Computed values

YScAuAg (110) surface (space group #99), 9.7 Å thick / hybrid DFT (HSE06) / workfunction 3.43 eV
IrNiSi (110) surface (space group #216), 11.5 Å thick / BLYP / workfunction 4.69 eV
CdZn₂Se₃, neutral Zn-site vacancy (VZn) in a sheet, 36-atom simulation cell / hybrid DFT (HSE06) (remark: doubtful) / workfunction 6.56 eV
VMnFeCo (110) surface (space group #216), 8.0 Å thick / DFT-PBEsol (remark: doubtful) / workfunction 4.84 eV
Nb4CrN5 (space group I4/m), (001) surface, 4.3 Å film / DFT (r2SCAN) / workfunction 2.88 eV
CaNi2 (space group P63/mmc), (10-10) surface, 8.6 Å film / HSE03 / workfunction 2.82 eV
BaBi₃ (111) surface (space group #221), 11.7 Å thick / hybrid DFT (HSE06) / workfunction 3.17 eV
PdAuBi6 (space group R-3), (11-20) surface, 3.5 Å film / HISS / workfunction 4.70 eV